Calculations on the Li_i defect in cubic diamond (C) (electrically neutral, paramagnetic with 1 unpaired e⁻) with PBEsol (remark: from a small supercell, whose images affect the defect strongly) yield a separation between the lithium atom and each of its 2 nearest carbon atoms of 1.62 Å, a radial force constant k_r between Li and each of its 2 nearest C neighbours of 16.7 eV/Å², an interatomic distance r(Li–C) to the 3rd through 4th closest C atoms of 1.68 Å, a Li–C stretching force constant for the 3rd to 4th nearest C atoms of 13.0 eV/Å², a Li–C distance (5th nearest C atom) of 1.79 Å and a spring constant along the line from lithium to the 5th closest carbon atom of 8.3 eV/Å².